First-principles data

Nb2VAu (Ama2, orthorhombic) (on the lattice of Nb2VRh) was studied in GGA-PBEsol, where its N(E) within ~0.2 eV of EF equals 1.242 states/eV per atom, its spin polarization ratio near the Fermi energy equals 12.10 % and its largest local spin magnetic moment μ_spin equals 0.618 μ_B.

Within r²SCAN, Cd3Ag (Cmmm) is found to have a N(E) within ~0.2 eV of EF of 0.289 states/eV per atom and an average Fermi velocity of 11.45 10⁵ m/s.

Within DFT-LDA, Au2PdZn (P4/mmm, tetragonal) is found to have a N(E) within ~0.2 eV of EF of 0.309 states/eV per atom.

Within r2SCAN+rVV10, vulcanite CuTe (Pmmn) (+3% biaxial strain in the (001) plane) is found to have a N(E) within ~0.2 eV of EF of 0.399 states/eV per atom, an average Fermi velocity of 6.514 10⁵ m/s and an average in-plane stress (tensile positive) of 2.109 GPa.

Sc2Ni2Ge (Immm, orthorhombic) (+3% biaxial strain in the (010) plane, other dimensions held) was studied in GGA-PBEsol, where its N(E) within ~0.2 eV of EF equals 0.773 states/eV per atom, its E_strained − E_unstrained equals 23.18 meV atom⁻¹ and its average in-plane stress (tensile positive) equals 7.534 GPa.

Within MS1, Mo4C3 (I4/mmm, tetragonal) is found to have a N(E) within ~0.2 eV of EF of 0.451 states/eV per atom.

BaVNiP2 (I-4m2) was studied in GGA-PBEsol, where its N(E) within ~0.2 eV of EF equals 0.452 states/eV per atom, its spin polarization ratio near the Fermi energy equals 49.28 %, its G_VRH equals 47.56 GPa, its Young's modulus (Voigt–Reuss–Hill average) equals 119.6 GPa, its C11 equals 158.6 GPa and its C12 equals 53.51 GPa.

Within r2SCAN+rVV10, SrZn2AlSi (Imm2) (on the lattice of CaZn2AlSi) is found to have a N(E) within ~0.2 eV of EF of 0.194 states/eV per atom.

1T-niobium diselenide (+5.4% shear strain between [11-20] and [0001]) was studied in r2SCAN+D3(BJ), where its N(E) within ~0.2 eV of EF equals 0.599 states/eV per atom, its average Fermi velocity equals 4.553 10⁵ m/s, its E_strained − E_unstrained equals 3.503 meV atom⁻¹ and its shearing stress (τ) equals 0.904 GPa.

Within r²SCAN, W4Cu (I4/m, tetragonal) (remark: doubtful: the average over energy may be far from the value at the Fermi level itself, and can even change the other way) is found to have a N(E) within ~0.2 eV of EF of 0.663 states/eV per atom.

CaPtAu2 (P4/mmm, tetragonal) was studied in r²SCAN, where its N(E) within ~0.2 eV of EF equals 0.165 states/eV per atom, its average Fermi velocity equals 9.059 10⁵ m/s, its intraband plasma frequency ωp (isotropic average) equals 4.828 eV, its basal-plane Drude plasma energy ħω_p equals 5.126 eV, its unscreened plasma frequency along c equals 4.169 eV and its orientation-averaged ρλ product equals 22.01 10⁻¹⁶ Ω m².

LaTaGe (P4/nmm, tetragonal) was studied in r²SCAN, where its N(E) within ~0.2 eV of EF equals 0.654 states/eV per atom, its intraband plasma frequency ωp (isotropic average) equals 2.912 eV, its basal-plane Drude plasma energy ħω_p equals 3.232 eV, its unscreened plasma frequency along c equals 2.135 eV, its orientation-averaged ρλ product equals 22.34 10⁻¹⁶ Ω m² and its ρ0λ within the basal plane equals 18.66 10⁻¹⁶ Ω m².

Within r2SCAN+D3(BJ), Li3Tl (Fm-3m, cubic) (at 3 GPa) is found to have a N(E) within ~0.2 eV of EF of 0.333 states/eV per atom and an average Fermi velocity of 9.623 10⁵ m/s.

Within OFR2, Ti2PtAu (Cmmm, orthorhombic) is found to have a N(E) within ~0.2 eV of EF of 1.069 states/eV per atom and an average Fermi velocity of 3.830 10⁵ m/s.

Within r²SCAN, Sn6SiC (P3m1, trigonal) (+1.5% biaxial strain in the (0001) plane, other dimensions held) is found to have a N(E) within ~0.2 eV of EF of 0.227 states/eV per atom, an E_strained − E_unstrained of 4.518 meV atom⁻¹ and an average in-plane stress (tensile positive) of 1.688 GPa.

Hf2RuPd (Fm-3m, cubic) was studied in MS2, where its N(E) within ~0.2 eV of EF equals 0.725 states/eV per atom and its average Fermi velocity equals 4.641 10⁵ m/s.

Within r2SCAN+rVV10, MnNi5 (Cmmm, orthorhombic) is found to have a N(E) within ~0.2 eV of EF of 0.656 states/eV per atom, a spin polarization ratio near the Fermi energy of -54.96 % and a largest local spin magnetic moment μ_spin of 3.590 μ_B.

TiLi2 (P6/mmm, hexagonal) (on the lattice of TiAg2) was studied in BEEF-vdW, where its N(E) within ~0.2 eV of EF equals 0.986 states/eV per atom and its average Fermi velocity equals 2.668 10⁵ m/s.

Within r²SCAN, Ta2NiIrPt2Zn2 (C222, orthorhombic) (+1.6% biaxial strain in the (001) plane, other dimensions held) is found to have a N(E) within ~0.2 eV of EF of 0.604 states/eV per atom, an E_strained − E_unstrained of 12.52 meV atom⁻¹ and an average in-plane stress (tensile positive) of 8.196 GPa.

Within DFT-LDA, Hf5Pt3 (P-4m2, tetragonal) (+2% uniaxial strain along [001]) is found to have a N(E) within ~0.2 eV of EF of 0.700 states/eV per atom, an E_strained − E_unstrained of 6.882 meV atom⁻¹ and a uniaxial stress (+ tensile, − compressive) of 6.033 GPa.

Within r2SCAN+SOC, Ti2SnS5Se (P3m1) is found to have a N(E) within ~0.2 eV of EF of 0.106 states/eV per atom.

cobalt(II) sulfide (P6_3/mmc, hexagonal) (on the lattice of TaS) was studied in mBEEF, where its N(E) within ~0.2 eV of EF equals 0.454 states/eV per atom, its average Fermi velocity equals 2.858 10⁵ m/s, its spin polarization ratio near the Fermi energy equals 86.34 % and its largest local spin magnetic moment μ_spin equals 1.261 μ_B.

Within HSE12, SrMgIrGa (R3m, rhombohedral) (on the lattice of SrMgNiGa) is found to have a N(E) within ~0.2 eV of EF of 0.474 states/eV per atom.

TaRuCo (P6_3/mmc, hexagonal) (+3% uniaxial strain along [0001]) was studied in v2-sregTM, where its N(E) within ~0.2 eV of EF equals 0.634 states/eV per atom.

Rb2PdF5 (P4/mmm, tetragonal) (-2.4% biaxial strain in the (100) plane) was studied in rev-vdW-DF2 (remark: doubtful: the average over energy may be far from the value at the Fermi level itself, and can even change the other way), where its N(E) within ~0.2 eV of EF equals 0.087 states/eV per atom.

Within HSE, calcium nickel nitride (P4_2/mmc, tetragonal) is found to have a N(E) within ~0.2 eV of EF of 0.355 states/eV per atom.

Within r²SCAN, Hf4BN (Cmmm) is found to have a N(E) within ~0.2 eV of EF of 0.497 states/eV per atom, an intraband plasma frequency ωp (isotropic average) of 3.750 eV and an orientation-averaged ρλ product of 15.20 10⁻¹⁶ Ω m².

Within DFT-LDA, marcasite-type nickel diselenide is found to have a N(E) within ~0.2 eV of EF of 0.594 states/eV per atom.

BaCuInSi2 (I-4m2, tetragonal) was studied in GGA-PBEsol, where its N(E) within ~0.2 eV of EF equals 0.200 states/eV per atom.

Ir2TiAl4 (R-3m, rhombohedral) (on the lattice of Ir2CuAl4) was studied in DFT-LDA, where its N(E) within ~0.2 eV of EF equals 0.333 states/eV per atom.

LiReCl6 (C2/m, monoclinic) was studied in BEEF-vdW, where its N(E) within ~0.2 eV of EF equals 0.568 states/eV per atom, its spin polarization ratio near the Fermi energy equals 100 % and its largest local spin magnetic moment μ_spin equals 1.573 μ_B.

La3CoSn (Pm-3m) (-0.8% biaxial strain in the (111) plane) was studied in OFR2, where its N(E) within ~0.2 eV of EF equals 0.712 states/eV per atom, its E_strained − E_unstrained equals 1.546 meV atom⁻¹ and its average in-plane stress (tensile positive) equals -0.947 GPa.